TiNbC₂ in P2/m, no. 10 by PBEsol => ΔH_f -0.82 eV per atom
KHg₂ in Imma, no. 74 by PBE => ΔH_f -0.28 eV per atom [experimental value: formation enthalpy -18.5 kcal/mol (orthorhombic, 298 K)]
Ta₈CoNi₃ in P422, no. 89 by PBE => ΔH_f -0.24 eV per atom
ordered W₀.₅Mo₀.₅Ni₂ in C2/m, no. 12 by PET-OMat-S (machine-learned potential) => ΔH_f -0.09 eV per atom